silicon nitride (space group P6$_3$/m), beta-Si$_3$N$_4$ structure type, under isotropic tensile stress | DFT-r2SCAN | shortest Si–N bond length at peak stress among bonds present in the unstrained crystal: 1.93 Å | longest Si-N distance at maximum stress among pairs that are neighbours in the undeformed lattice: 2.01 Å